Compound, Case, Functional, Remark, "Hf 4f7/2 BE (vs. E_vac of the adsorbate-free surface, one-point calibration to experiment) [eV]"
"hydroxylated monoclinic HfO2(-111), with 2.3 terminal OH and 2.3 bridging OH per nm²", "Hf atom (in C12H30HfN3; bonded to 3 N and C, and to 2 O of the surface) of the adsorbed product of the step O-H* + Hf(NEt2)4 → O-Hf(NEt2)3* + HNEt2, coverage 0.76 per nm²", r²SCAN ΔSCF on r²SCAN+rVV10 geometries, "its lab check passed, but had no case like this; its calibration, in a metal, may not carry over; the product may have lower forms; less sure for a transition metal in a compound", 20.66